First-principles data

Formula & Space group & System & Functional & Integrated spin density summed over all C sites [electrons] & Integrated spin density summed over all Co sites [electrons] & Integrated spin density summed over all Si sites [electrons] \\
\hline
3C-SiC & F-43m & Co on Si's site, 3C polytype, charge -1, spin 2, about D2d symmetry & HSE06 hybrid DFT & 0.95 & 2.82 & 0.22 \\